Simulation summary

Calculations on the (11$\bar{2}$0) surface plane of CaZnAsH (R$\bar{3}$m, No. 166) (thickness t = 8.2 Å) with HSE06 hybrid DFT yield an E$_{surf}$ of 0.66 J/m2.
Calculations on the (100) surface plane of ReCr$_2$O$_6$ (P4$_2$/mnm, No. 136) (thickness t = 4.5 Å) with r2SCAN meta-GGA yield an E$_{surf}$ of 1.66 J/m2.
With HSEsol, we obtain for the (100) surface plane of HfPtNiZn (I$\bar{4}$m2, No. 119) (thickness t = 4.0 Å) (remark: doubtful: it includes the strain energy of another functional's geometry) an E$_{surf}$ of 2.06 J/m2.
Calculations on the (10$\bar{1}$0) surface plane of Pb$_3$SnS$_4$ (R$\bar{3}$m, No. 166) (thickness t = 6.0 Å) with r2SCAN meta-GGA yield an E$_{surf}$ of 0.36 J/m2.